* ferroelectric o-phase (Pca21) Hf0.5Zr0.5O2 (111) layer between two grounded Ru (0001) contacts, 6 cation planes thick, ordered alloy, at -2% biaxial strain, hcp Ru strained to fit the film, abrupt single-domain model, polarization counted from cubic fluorite, at the interface that the polarization points toward: r²SCAN+rVV10 (remark: not checked against measurements) areal density of contacts from the film's Hf to the electrode's Ru 13.8 per nm², shortest length of contacts from the film's Hf to the electrode's Ru 2.98 Å, mean length of contacts from the film's Hf to the electrode's Ru 3.30 Å